Q: What does PBEsol give for La3YP4 (Pm-3m)?
A: The ΔE_f is -1.56 eV atom⁻¹.

Task: estimate the MACE-MPA-0 (machine-learned potential) result for La6BiSe12 (R-3).
Answer: ΔE_f -1.61 eV atom⁻¹

Task: estimate the r²SCAN+D4 result for In3GaAs2Sb2 (Pmm2).
Answer: ΔE_f -0.27 eV atom⁻¹

Task: estimate the r²SCAN+D3(BJ) result for Al5N3O3 (Pmm2).
Answer: ΔE_f -2.30 eV atom⁻¹

Q: What does LDA give for LuAlBr5Cl (P1) (remark: doubtful: it includes the strain energy of another functional's geometry)?
A: The ΔE_f is -1.82 eV atom⁻¹.

Q: What does PBEsol give for ordered In0.4Ga0.6P0.2As0.8 (R3m)?
A: The ΔE_f is -0.25 eV atom⁻¹.

Q: What does r²SCAN give for Hg2OS (Cm)?
A: The ΔE_f is -0.21 eV atom⁻¹.

Q: What does r²SCAN give for Fr2CdTe2 (Ibam)?
A: The ΔE_f is -1.06 eV atom⁻¹.

Task: estimate the OFR2 result for MgPt2In (P4/mmm).
Answer: ΔE_f -0.70 eV atom⁻¹

Task: estimate the HSE06 result for Ti2Ru3Al (P4/mmm).
Answer: ΔE_f -1.01 eV atom⁻¹

Task: estimate the r²SCAN+SOC result for V2CuPd5 (I4/mmm).
Answer: ΔE_f -0.20 eV atom⁻¹

Q: What does BLYP give for ScYS3 (R3c)?
A: The ΔE_f is -2.23 eV atom⁻¹.

Task: estimate the r²SCAN result for Ga2Al3N3P2 (R3m).
Answer: ΔE_f -0.69 eV atom⁻¹

Task: estimate the r²SCAN result for Sr4CdS5 (I4/mmm).
Answer: ΔE_f -2.10 eV atom⁻¹

Task: estimate the r²SCAN result for Ge4SnC3 (P3m1).
Answer: ΔE_f 0.68 eV atom⁻¹

Q: What does SevenNet-0 (machine-learned potential) give for silver sesquioxide (Fdd2)?
A: The ΔE_f is 0.05 eV atom⁻¹.
When it is measured, the formation enthalpy is 34 kJ/mol.